[r2SCAN+rVV10] clean Ru(0001) surface, RuO4 adsorbed on a full inhibitor layer of (dimethylamino)dimethyl(octyl)silane (bound by SiMe2(nOct)(NMe2) → SiC12H28N* + ½ H2; 1.9 per nm²), less one molecule per cell,, 1.57 nm² supercell (remark: the reference layer relaxed to a lower form): d_min(O_molecule–Ru_surface) = 1.92 angstrom, height of the precursor Ru atom above the topmost heavy atom of the undisturbed layer = -2.8 angstrom, Bader charge of the adsorbate = -1.94 e